First-principles data

compound	space group	method	result
Ni2RhPd	Pmmm	r2SCAN	mean Bader basin volume (Ni) 10.7 Å³; mean Bader basin volume (Rh) 14.5 Å³; mean Bader basin volume (Pd) 14.9 Å³
Au2PtIn	I-4m2, no. 119	r2SCAN	mean Bader basin volume (Au) 18.4 Å³; mean Bader basin volume (Pt) 19.0 Å³; mean Bader basin volume (In) 14.3 Å³
Ba3AlGe3	Imm2, no. 44	r2SCAN	mean Bader basin volume (Ba) 30.9 Å³; mean Bader basin volume (Al) 17.4 Å³; mean Bader basin volume (Ge) 35.9 Å³
NbIn	I4/mmm, no. 139	r2SCAN	mean Bader basin volume (Nb) 18.1 Å³; mean Bader basin volume (In) 24.5 Å³